First-principles data

| formula | system | method | remark | defect formation energy (DFE) at the electrode's EF, w.r.t. La(dhcp) and Hf(hcp) [eV] |
|---|---|---|---|---|
| La_Hf in the TiN(001)/a-HfO2/TiN(001) stack with 5.2 excess O per nm² | 2.9 Å from the outermost atomic plane of the electrode at interface 1, coordinated by 1 N and 7 O, 8.6×10¹³ cm⁻² | DFT-PBEsol | one site in one model; includes a wider rearrangement of the stack; not checked against measurements | -0.11 |